Computed values

r²SCAN+rVV10 with HSE06 band edges gives a nitrogen dopant on a selenium site (N_Se) in BaYCuSe3 (barium yttrium copper selenide) (Cmcm) (site 4c at 0 0.93 0.25) (remark: further charges may be stable) an unpaired-spin count for q = 0 of 1 and an unpaired-spin count for q = -1 of 0.00. r²SCAN with HSE06 band edges predicts that a nitrogen dopant on an oxygen site (N_O) in C1 Ca5 O11 Si2 (P21/c) (site 4e at 0.26 0.7 0.21) (remark: further charges may be stable) has an unpaired-spin count for q = 0 of 1 and an unpaired-spin count for q = -1 of 0.00. r²SCAN+rVV10 with HSE06 band edges gives a cobalt dopant on a boron site (Co_B) in hexagonal BN an unpaired-spin count for q = +1 of 1, an unpaired-spin count for q = -1 of 3 and an unpaired-spin count for q = -2 of 2. r²SCAN with HSE06 band edges gives a chlorine dopant on an oxygen site (Cl_O) in La4Zr3O12 (lanthanum zirconium oxide) (P1) (site 1a at 0.66 0.49 0.18) an unpaired-spin count for q = +1 of 0.00, an unpaired-spin count for q = 0 of 1 and an unpaired-spin count for q = -1 of 0.00.